Simulation summary

(0001) Pd2Se3 surface (R-3c), d_slab = 8.2 Å by HSE => calculated band gap 0.00 eV
ordered Sn0.125Ge0.875Se (Cm) by HSE => calculated band gap 1.38 eV
Sc2GaAlN4 (P1) by r²SCAN => calculated band gap 1.41 eV
aluminum (Al) (P4_132), (0 0 1) face, d_slab = 6.9 Å by HSE => calculated band gap 0.00 eV; vs expt.: bulk Al (phase not stated): band gap 0 eV (a metal, no gap)
Sc4Rh2AuCu (R-3m), (10-10) surface, 5.3 Å film by r²SCAN => calculated band gap 0.00 eV
VW3 (Fm-3m) by mBEEF => calculated band gap 0.00 eV
CrB-type YSi (Cmcm), (001) surface, 11.4 Å film by v2-sregTM => calculated band gap 0.00 eV; vs expt.: bulk YSi (Cmcm): band gap 0 eV (metallic, no gap)
Ba2SrFeO6 (I4/m) by HSEsol => calculated band gap 0.00 eV
(3 1 1) bcc chromium surface, d_slab = 4.7 Å by GGA-PBEsol (remark: doubtful) => calculated band gap 0.00 eV; vs expt.: bulk Cr (bcc, Im-3m): band gap 0 eV (a metal, no gap)
MgHg4Se3STe (C222_1) by PBE0 => calculated band gap 0.76 eV
rutile WO2 (P42/mnm), (101) surface, 9.4 Å film by GGA-PBEsol => calculated band gap 0.00 eV
PdPtBi2 (P-3m1) by PBEsol+DMFT => calculated band gap 0.00 eV
zirconium diboride (ZrB2), (10-11) thin film, ca. 13 Å thick, outermost zirconium exchanged for titanium by HSE => calculated band gap 0.00 eV
(0 0 1) NaO4I surface (C2/c), d_slab = 5.9 Å by HSE => calculated band gap 4.36 eV
(1 0 0) InCrO3 surface (Pnma), d_slab = 10.7 Å by HISS (remark: not the ground state) => calculated band gap 3.29 eV
Rb2N3I (P4/mbm) by r²SCAN+D3(BJ) => calculated band gap 4.60 eV
(1 1 0) CaY2Au2CuIn3 surface (Amm2), d_slab = 7.1 Å by HSE => calculated band gap 0.00 eV
ordered Zn0.375Cd0.625S (Pm) by PBE0 => calculated band gap 3.12 eV
(1 0 0) La3Ni2N3P2 surface (I4/mmm), d_slab = 7.5 Å by vdW-DF3-opt2 => calculated band gap 0.00 eV
HfTaSi2C4 (P3m1) by rMS-RPBEl => calculated band gap 0.00 eV
BaSrLa2Co4O10 (I4/mmm) by HSE => calculated band gap 0.00 eV
Zr6C3N2 (C2/m) by GGA-PBEsol => calculated band gap 0.00 eV
(11-20) ULa2O6 surface (P-3m1), d_slab = 3.9 Å by HISS+SOC => calculated band gap 4.27 eV
(0 1 0) Ga4NP2As surface (Cm), d_slab = 3.7 Å by DFT-LDA => calculated band gap 2.18 eV